Compound  Functional  CO binding energy (BE) [kJ/mol]  CO2 binding energy (BE) [kJ/mol]  Density [g/cc]  Restricting pore diameter [Å]
silica zeolite of LAU topology with 2 Ge and strontium sited at framework boron  Ours   (PBE-D4)  62.4  76.1  2.45  2.4